Simulation summary

Al7NiPt2Ru4 (P4mm, #99), uniaxially strained by -2.4% along [110]
functional: DFT-r2SCAN
density of states within about 0.4 eV of the Fermi level: 0.418 states/eV per atom
energy relative to the unstrained cell: 7.667 meV/atom
uniaxial stress, positive in tension: -7.719 GPa

GaInP3Y (C2/m, #12)
functional: DFT-PBEsol
density of states within about 0.4 eV of the Fermi level: 0.340 states/eV per atom

C4NbSi2Ta (P3m1, #156), P3m1 ordered phase, 10% dissimilar pairs
functional: DFT-r2SCAN
density of states within about 0.4 eV of the Fermi level: 0.257 states/eV per atom

W2Re2SSe7 (Pm), +1.2% uniaxial strain along [100]
functional: rVV10
density of states within about 0.4 eV of the Fermi level: 0.389 states/eV per atom
energy relative to the unstrained cell: 1.018 meV/atom
uniaxial stress, positive in tension: 1.403 GPa

Hf2VTiO8 (C222)
functional: DFT-r2SCAN
remark: doubtful
density of states within about 0.4 eV of the Fermi level: 0.260 states/eV per atom
spin polarisation near the Fermi level: 99.53 %

Ca3Cl2Cu2O4 (I4/mmm, #139), biaxially strained by +1% in the (001) plane
functional: DFT-PBE
remark: doubtful
density of states within about 0.4 eV of the Fermi level: 0.154 states/eV per atom

RbAu4Cd6 (P-6m2)
functional: DFT-r2SCAN
density of states within about 0.4 eV of the Fermi level: 0.350 states/eV per atom

V2WMoS8 (P-6m2), -3% biaxial strain in the (0001) plane
functional: DFT (LDA)
density of states within about 0.4 eV of the Fermi level: 0.391 states/eV per atom
largest spin moment on one atom: 0.000 μB